Simulation summary

1. hexagonal Al$_{0.75}$Sc$_{0.25}$N (layered, basal planes fixed flat) with 6.25% Mg cation-site occupancy and a compensating N-site vacancy fraction of 2.08%, zero stress, one Al$_{33}$Sc$_{12}$Mg$_3$N$_{47}$ special quasirandom structure (SQS): HSE06 on r2SCAN+rVV10 geometries (remark: not checked against measurements) energy relative to the wurtzite phase 80.9 meV per formula unit
2. a-SiO$_2$ with a surface OH coverage of 4.1 per nm², reaction [CH3O3S]* + Ru(tmm)(CO)3 → [CH3O3S]Ru(tmm)(CO)2* + CO (Ru(tmm)(CO)3 = tricarbonyl(trimethylenemethane)ruthenium) at a full inhibitor layer of methanesulfonic acid (bound by MeSO3H + OH* → CH3SO3* + H2O; 3.4 per nm²), 1.45 nm² surface unit cell: r2SCAN+rVV10 (remark: not checked against measurements; from a constrained structure, not a true saddle; one patch of a glass that a learned potential made; the slab has a lower form) transition-state energy (relative to the separated reactants) 1.76 eV, activation barrier (from the adsorbed state) 2.43 eV
3. m-HfO$_2$, zirconium at the hafnium position complexed with silicon at the hafnium position (Zr$_{\mathrm{Hf}}$–Si$_{\mathrm{Hf}}$), charge 0, C1 symmetry, atom: the defect's Si, with 4 O as neighbours: r²SCAN (remark: the structure may be metastable in r2SCAN) single-atom (Einstein) wavenumber (stiffest axis, with all other atoms held) 623 cm-1, single-atom (Einstein) wavenumber (middle axis, with all other atoms held) 599 cm-1, single-atom (Einstein) wavenumber (softest axis, with all other atoms held) 499 cm-1
4. amorphous In-Ga-Zn oxide (In:Ga:Zn = 1:3:6), Zn atom (bonded to 3 O; 3.53 Å from the defect) at interstitial H (charge -1; as H on metal; nearest metals Zn at 1.7 Å, Zn at 1.7 Å, Zn at 2.9 Å, Ga at 3.0 Å and Zn at 3.3 Å): HSE06 on r2SCAN geometries (remark: such values missed their lab check; a learned potential made the glass; usually not the lowest form at this charge; includes a lasting rearrangement of the glass) quadrupole coupling C_Q of ⁶⁷Zn 57.9 MHz